When Zr<sub>3</sub>Pd<sub>4</sub>As<sub>4</sub> [No. 121] is calculated with r²SCAN, the hole effective mass (harmonic mean over directions) is 0.314 m_e.